Simulation summary

rev-vdW-DF2//r²SCAN+rVV10 run on bare TiSi2 (C54) (001), (cyclopentadienyl)tris(dimethylamido)hafnium adsorbed, 1.57 nm² supercell (remark: not checked against measurements; the adsorbed molecule has a nearly broken bond; the slab has a lower form) finished: adsorption energy for molecular (undissociated) adsorption, negative if favorable = -2.16 eV
harmonic transition-state theory on r²SCAN+rVV10//rev-vdW-DF2 run on reaction iPr-amd* → CH3CH(CH2)NC(CH3)NCH(CH3)CH3* + H* on Al/Ni-terminated NiAl(110), iPr-amd: N,N'-diisopropylacetamidinate (remark: the same calculation in rev-vdW-DF2 missed its lab check on barriers) finished: log10(kf/s⁻¹) at 200 °C = 1.6, log10(kf/s⁻¹) at 300 °C = 3.5, log10(kf/s⁻¹) at 400 °C = 4.8, log10 of the reverse reaction rate per site in s⁻¹ at unit coverages and 300 °C = 4.9
ωB97M-V//ωB97X-D3(BJ) run on gas-phase dissociation TaCl4(NHtBu)⁻ → TaCl4⁻ + NHtBu (remark: not checked against measurements; a ground state's spin is unsure) finished: dissociation energy at 0 K = 3.76 eV
r²SCAN ΔSCF on r²SCAN+rVV10 geometries run on hydroxylated monoclinic HfO2(-111), with 2.3 terminal OH and 2.3 bridging OH per nm², surface Hf atom (bonded to 6 O, and to C of the adsorbate; 1.6 Å below the adsorbate-free surface's top heavy atom) beside intact adsorbed pyrrole, coverage 0.76 per nm² (remark: its lab check passed, but had no case like this; less sure for a transition metal in a compound) finished: Hf 4f7/2 CLS relative to the substrate component = 0.17 eV, Hf 4f7/2 XPS shift due to initial-state effects, measured from the substrate's own peak = 0.19 eV, ΔBE_final(Hf 4f7/2) vs. substrate peak = -0.02 eV